Computed values

Li$_2$CN$_2$ [I4/mmm], (100) facet, film 7.4 angstroms in thickness / PBE / surface energy 0.4 J m-2